Q: What does one-shot HSE06 on r²SCAN+rVV10 orbitals and geometries give for a freestanding (110)-oriented nonpolar Pbcn Hf<sub>0.5</sub>Zr<sub>0.5</sub>O<sub>2</sub> thin film with a thickness of 4 cation layers (Miller indices referred to a 5.0 × 5.7 × 5.2 Å cell, alternating Hf and Zr planes, 3 H<sub>2</sub>O adsorbed per 39 Å² cell on each surface) (remark: not checked against measurements)?
A: The E<sub>rel</sub> of the parent crystal (reference: bulk monoclinic P21/c) is 82.6 meV per cation.